Simulation summary

We ran transition-state theory on rev-vdW-DF2//r²SCAN+rVV10 on the reaction HfCp2Cl2 → Hf(C5H5)2Cl* + Cl* (HfCp2Cl2 = dichlorobis(cyclopentadienyl)hafnium) at a full inhibitor layer of aniline (bound by aniline → C6H6N* + ½ H2; 1.9 per nm²), less one molecule per cell, on bare Ru(0001) (1.57 nm² cell, gas at 10 Pa) (remark: not checked against measurements; an unconfirmed saddle; with estimated vibrations) and found that its log10 of the net rate per site in s⁻¹, ignoring competing reactions (150 °C) is 4.0, its log10 of the net rate per site in s⁻¹, ignoring competing reactions (250 °C) is 1.9 and its log10 of the net rate per site in s⁻¹, ignoring competing reactions (350 °C) is -0.7.

When the reaction [C2HN3]H* + RuO4 → [C2HN3]ORuO2(OH)* at a full inhibitor layer of 1,2,4-triazole (bound by triazole + OH* → C2H2N3* + H2O; 3.4 per nm²), less one molecule per cell, on amorphous SiO₂ with 4.1 OH/nm² (1.45 nm² supercell, gas pressure 10 Pa) is calculated with transition-state theory on HSE06-D3(BJ)//r²SCAN+rVV10 (remark: not checked against measurements; from a constrained structure, not a true saddle; one patch of a glass that a learned potential made; the slab has a lower form; with estimated vibrations), the log10 of the net rate per site in s⁻¹, ignoring competing reactions (150 °C) is -3.5, the log10 of the net rate per site in s⁻¹, ignoring competing reactions (250 °C) is -2.9 and the log10 of the net rate per site in s⁻¹, ignoring competing reactions (350 °C) is -2.4.

We ran transition-state theory on rev-vdW-DF2//r²SCAN+rVV10 on the reaction N-H* + SiMe3(OMe) → N-SiMe3* + MeOH (SiMe3(OMe) = methoxytrimethylsilane) on amorphous Si3N4 with 4.3 NH2 and 4.3 NH per nm² (1.16 nm² cell, gas at 10 Pa) (remark: this method missed its lab check on sticking probabilities; a higher saddle may lie on the way; its edge-sharing tetrahedra may be unusually reactive; one patch of a glass that a learned potential made; the slab has a lower form) and found that its log10 of the net rate per site in s⁻¹, ignoring competing reactions (150 °C) is -11.3, its log10 of the net rate per site in s⁻¹, ignoring competing reactions (250 °C) is -9.7, its log10 of the net rate per site in s⁻¹, ignoring competing reactions (350 °C) is -8.6 and its log10 of the net rate per site in s⁻¹, ignoring competing reactions (450 °C) is -7.8.

When the reaction [C4H9O3P]H* + MoCl5 → [C4H9O3P]MoCl4* + HCl at a full inhibitor layer of butylphosphonic acid (bound by BuPO3H2 + OH* → PC4H10O3* + H2O; 1.4 per nm²), less one molecule per cell, on amorphous WO₃ slab with a surface OH density of 4.1 per nm², modeling the native oxide on tungsten (1.46 nm² supercell, gas pressure 10 Pa) is calculated with transition-state theory on optB88-vdW//r²SCAN+rVV10 (remark: not checked against measurements; from a constrained structure, not a true saddle; one patch of a glass that a learned potential made; the true top may be higher; with estimated vibrations), the log10 of the net rate per site in s⁻¹, ignoring competing reactions (250 °C) is 3.2, the log10 of the net rate per site in s⁻¹, ignoring competing reactions (400 °C) is 2.4 and the log10 of the net rate per site in s⁻¹, ignoring competing reactions (550 °C) is 1.8.

We ran transition-state theory on ωB97M-V//r²SCAN+rVV10 on the reaction O-H* + HfCl4 → O-HfCl3* + HCl at a full inhibitor layer of butanethiol (bound by BuSH + OH* → C4H9S* + H2O; 3.1 per nm²) on amorphous Ta₂O₅ with 4.7 OH/nm² (1.27 nm² supercell, gas pressure 10 Pa) (remark: not checked against measurements; an unconfirmed saddle; one patch of a glass that a learned potential made; the slab has a lower form; with estimated vibrations) and found that its log10 of the net rate per site in s⁻¹, ignoring competing reactions (150 °C) is 1.1, its log10 of the net rate per site in s⁻¹, ignoring competing reactions (250 °C) is 3.3 and its log10 of the net rate per site in s⁻¹, ignoring competing reactions (350 °C) is 4.0.

We ran transition-state theory on optB88-vdW//r²SCAN+rVV10 on the reaction MoOCl4 → MoOCl3* + Cl* at a full inhibitor layer of trimethoxy(propyl)silane (bound by Si(nPr)(OMe)3 → SiC5H13O2* + CH2O* + ½ H2; 2.0 per nm²), less one molecule per cell, on bare Mo(110) (1.54 nm² cell, gas at 10 Pa) (remark: not checked against measurements; an upper limit; its electronic state is in doubt; with estimated vibrations) and found that its log10 of the net rate per site in s⁻¹, ignoring competing reactions (250 °C) is 4.2, its log10 of the net rate per site in s⁻¹, ignoring competing reactions (400 °C) is 4.1 and its log10 of the net rate per site in s⁻¹, ignoring competing reactions (550 °C) is 4.1.

We ran transition-state theory on HSE06-D3(BJ)//r²SCAN+rVV10 on the reaction O-H* + RuCpEt(CO)2 → O-RuEt(CO)2* + CpH (RuCpEt(CO)2 = dicarbonyl(cyclopentadienyl)(ethyl)ruthenium) on amorphous Al₂O₃ with 7.2 OH/nm² (1.11 nm² supercell, gas pressure 10 Pa) (remark: r2SCAN+rVV10 missed its lab check on sticking probabilities; a higher saddle may lie on the way; includes a surface proton's move; one patch of a glass that a learned potential made; the slab has a lower form) and found that its log10 of the net rate per site in s⁻¹, ignoring competing reactions (150 °C) is -5.9, its log10 of the net rate per site in s⁻¹, ignoring competing reactions (250 °C) is -5.1, its log10 of the net rate per site in s⁻¹, ignoring competing reactions (350 °C) is -4.6 and its log10 of the net rate per site in s⁻¹, ignoring competing reactions (450 °C) is -4.2.

We ran transition-state theory on r²SCAN+rVV10 on the reaction [C2H3O2]* + Mo(NMe2)4 → NMe2* + [C2H3O2]Mo(NMe2)3* (Mo(NMe2)4 = tetrakis(dimethylamido)molybdenum) at a full inhibitor layer of acetic acid (bound by AcOH → C2H3O2* + ½ H2; 7.4 per nm²) on pristine W(110) (1.48 nm² supercell, gas pressure 10 Pa) (remark: not checked against measurements; from a constrained structure, not a true saddle; the final products' energy is unknown; with estimated vibrations) and found that its log10 of the net rate per site in s⁻¹, ignoring competing reactions (150 °C) is -100.1, its log10 of the net rate per site in s⁻¹, ignoring competing reactions (250 °C) is -82.1 and its log10 of the net rate per site in s⁻¹, ignoring competing reactions (350 °C) is -69.9.

We ran transition-state theory on optB88-vdW//r²SCAN+rVV10 on the reaction HfCl4 → HfCl3* + Cl* at a full inhibitor layer of pyridine (bound by pyridine → C5H4N* + H*; 3.8 per nm²), less one molecule per cell, on bare TiSi₂(001) in the C54 phase (1.57 nm² supercell, gas pressure 10 Pa) (remark: not checked against measurements; a higher saddle may lie on the way; the product can fall back, so it assumes a further step that takes 1 s; the slab has a lower form; with estimated vibrations) and found that its log10 of the net rate per site in s⁻¹, ignoring competing reactions (150 °C) is -9.3, its log10 of the net rate per site in s⁻¹, ignoring competing reactions (250 °C) is -10.2 and its log10 of the net rate per site in s⁻¹, ignoring competing reactions (350 °C) is -10.7.

We ran transition-state theory on ωB97M-V//r²SCAN+rVV10 on the reaction C4H10N* + H2O → BuNH2 + OH* at a full inhibitor layer of butylamine (bound by BuNH2 + OH* → C4H10N* + H2O; 4.2 per nm²) on amorphous HfO₂ with 6.7 OH/nm² (1.19 nm² supercell, gas pressure 10 Pa) (remark: r2SCAN+rVV10 missed its lab check on layers' densities and losses; a higher saddle may lie on the way; a lower path may exist; an unconfirmed saddle; one patch of a glass that a learned potential made; with estimated vibrations) and found that its log10 of the net rate per site in s⁻¹, ignoring competing reactions (150 °C) is -1.4, its log10 of the net rate per site in s⁻¹, ignoring competing reactions (250 °C) is -0.5, its log10 of the net rate per site in s⁻¹, ignoring competing reactions (350 °C) is 0.1 and its log10 of the net rate per site in s⁻¹, ignoring competing reactions (450 °C) is 0.6.

We ran transition-state theory on rev-vdW-DF2//r²SCAN+rVV10 on the reaction C4H10N* → C4H9* + HN* at a full inhibitor layer of butylamine (bound by BuNH2 → C4H10N* + ½ H2; 6.1 per nm²) on pristine Cu(111) (1.48 nm² supercell) (remark: r2SCAN+rVV10 missed its lab check on layers' densities and losses; the product can fall back, so it assumes a further step that takes 1 s; the products may lie far above their lowest places; with estimated vibrations) and found that its log10 of the net rate per site in s⁻¹, ignoring competing reactions (150 °C) is -17.7, its log10 of the net rate per site in s⁻¹, ignoring competing reactions (250 °C) is -14.4, its log10 of the net rate per site in s⁻¹, ignoring competing reactions (350 °C) is -12.1 and its log10 of the net rate per site in s⁻¹, ignoring competing reactions (450 °C) is -10.4.

When the reaction N-H* + Mo(NtBu)2(NMe2)2 → N-Mo(NtBu)(NHtBu)(NMe2)2* (Mo(NtBu)2(NMe2)2 = bis(tert-butylimido)bis(dimethylamido)molybdenum) on (3 NH₂ + 1 NH₃) per 4 top Al atoms on AlN(0001) (1.00 nm² supercell, gas pressure 10 Pa) is calculated with transition-state theory on HSE06-D3(BJ)//r²SCAN+rVV10 (remark: r2SCAN+rVV10 missed its lab check on sticking probabilities; a lower path may exist; crowded by its periodic images; the polar slab has an unscreened field; the product can fall back, so it assumes a further step that takes 1 s; the saddle may be that of another motion; with estimated vibrations), the log10 of the net rate per site in s⁻¹, ignoring competing reactions (150 °C) is -28.7, the log10 of the net rate per site in s⁻¹, ignoring competing reactions (250 °C) is -26.9, the log10 of the net rate per site in s⁻¹, ignoring competing reactions (350 °C) is -25.7 and the log10 of the net rate per site in s⁻¹, ignoring competing reactions (450 °C) is -24.7.

When the reaction C5H13O2Si* + H* → C3H8 + C2H6O2Si* at a full inhibitor layer of trimethoxy(propyl)silane (bound by Si(nPr)(OMe)3 + H* → SiC5H13O2* + CH4O; 1.8 per nm²) on TiN(111) with a full monolayer of O at the next-layer N lattice sites and 1/3 ML H bonded to O (1.62 nm² supercell) is calculated with transition-state theory on rev-vdW-DF2//r²SCAN+rVV10 (remark: r2SCAN+rVV10 missed its lab check on layers' densities and losses; a higher saddle may lie on the way), the log10 of the net rate per site in s⁻¹, ignoring competing reactions (150 °C) is -7.7, the log10 of the net rate per site in s⁻¹, ignoring competing reactions (250 °C) is -3.7, the log10 of the net rate per site in s⁻¹, ignoring competing reactions (350 °C) is -0.9 and the log10 of the net rate per site in s⁻¹, ignoring competing reactions (450 °C) is 1.0.